Simulation summary

* Hf₃TiRu₂ (Amm2): MS0 (remark: doubtful: it includes the strain energy of another functional's geometry) energy of mixing from Hf2Ru and Ti2Ru in the I4/mmm structure 15.28 meV/atom